Computed values

At the r²SCAN+U+rVV10 level, Cl6MnPbTl [P1] shows a number of electrons in occupied 3d states per Mn atom of 5.1, a band center ε_3d − E_VBM of occupied Mn states of -3.71 eV, a number of electrons in occupied 3p states per Cl atom of 5.4 and a band center ε_3p − E_VBM of occupied Cl states of -2.02 eV.
At the DFT (r2SCAN) level, CoLaNSi [P4/nmm] shows a number of electrons in occupied 3p states per Si atom of 2.4, an EF-referenced center of mass of the occupied Si 3p partial DOS of -3.75 eV, a number of electrons in occupied 2p states per N atom of 4.1 and an EF-referenced center of mass of the occupied N 2p partial DOS of -3.51 eV.
According to DFT (r2SCAN), MnNb6W [I4/mmm] has a number of electrons in occupied 4d states per Nb atom of 4.3, an EF-referenced center of mass of the occupied Nb 4d partial DOS of -1.88 eV, a number of electrons in occupied 5d states per W atom of 5.0, an EF-referenced center of mass of the occupied W 5d partial DOS of -2.00 eV, a number of electrons in occupied 3d states per Mn atom of 5.6 and an EF-referenced center of mass of the occupied Mn 3d partial DOS of -2.35 eV.
According to DFT (r2SCAN), Ce2CrNa3S6 [C2/m] has a number of electrons in occupied 5d states per Ce atom of 1.7, a number of electrons in occupied 4f states per Ce atom of 1.2, an EF-referenced center of mass of the occupied Ce 4f partial DOS of -0.43 eV, a number of electrons in occupied 3d states per Cr atom of 4.6, an EF-referenced center of mass of the occupied Cr 3d partial DOS of -3.42 eV and a number of electrons in occupied 3p states per S atom of 4.8.
At the DFT (r2SCAN) level, CFe2GeSc2Si [Cm] shows a number of electrons in occupied 3d states per Sc atom of 1.9, an EF-referenced center of mass of the occupied Sc 3d partial DOS of -2.40 eV, a number of electrons in occupied 3d states per Fe atom of 6.8, an EF-referenced center of mass of the occupied Fe 3d partial DOS of -2.84 eV, a number of electrons in occupied 4s states per Ge atom of 1.4 and an EF-referenced center of mass of the occupied Ge 4s partial DOS of -9.40 eV.
At the DFT (r2SCAN) level, HfTi2Zn3 [P-3m1] shows a number of electrons in occupied 5d states per Hf atom of 3.8, an EF-referenced center of mass of the occupied Hf 5d partial DOS of -2.02 eV, a number of electrons in occupied 3d states per Ti atom of 3.1, an EF-referenced center of mass of the occupied Ti 3d partial DOS of -1.32 eV, a number of electrons in occupied 3d states per Zn atom of 9.9 and an EF-referenced center of mass of the occupied Zn 3d partial DOS of -7.36 eV.
At the r²SCAN+rVV10 level, ordered NbTe1.5Se0.5 [P-6m2] shows a number of electrons in occupied 4d states per Nb atom of 4.2, an EF-referenced center of mass of the occupied Nb 4d partial DOS of -2.42 eV, a number of electrons in occupied 5s states per Te atom of 1.8, an EF-referenced center of mass of the occupied Te 5s partial DOS of -11.06 eV, a number of electrons in occupied 5p states per Te atom of 4.2 and an EF-referenced center of mass of the occupied Te 5p partial DOS of -2.68 eV.
At the r²SCAN+rVV10 level, C14H9ClN4O2 [P21] shows a number of electrons in occupied 2p states per C atom of 2.8, a band center ε_2p − E_VBM of occupied C states of -4.98 eV, a number of electrons in occupied 1s states per H atom of 0.7, a band center ε_1s − E_VBM of occupied H states of -6.01 eV, a number of electrons in occupied 2p states per O atom of 4.3 and a band center ε_2p − E_VBM of occupied O states of -3.99 eV.
At the DFT (r2SCAN) level, Ge6Ir7Mn4 [Im-3m] shows a number of electrons in occupied 4p states per Ge atom of 3.0 and an EF-referenced center of mass of the occupied Ge 4p partial DOS of -4.20 eV.
At the r²SCAN+rVV10 level, As4Te3 [R-3m] shows a number of electrons in occupied 5p states per Te atom of 4.1 and an EF-referenced center of mass of the occupied Te 5p partial DOS of -3.34 eV.
According to DFT (r2SCAN), CrPt2V [Cmmm] has a number of electrons in occupied 3d states per V atom of 3.8, an EF-referenced center of mass of the occupied V 3d partial DOS of -1.70 eV, a number of electrons in occupied 3d states per Cr atom of 5.0, an EF-referenced center of mass of the occupied Cr 3d partial DOS of -2.06 eV, a number of electrons in occupied 5d states per Pt atom of 8.9 and an EF-referenced center of mass of the occupied Pt 5d partial DOS of -4.09 eV.
According to r²SCAN+rVV10, HgLuRbTe3 [Cmcm] has a number of electrons in occupied 4p states per Rb atom of 6.0, a band center ε_4p − E_VBM of occupied Rb states of -11.52 eV, a number of electrons in occupied 5d states per Lu atom of 1.9, a number of electrons in occupied 4f states per Lu atom of 14, a band center ε_4f − E_VBM of occupied Lu states of -5.38 eV and a number of electrons in occupied 5d states per Hg atom of 9.9.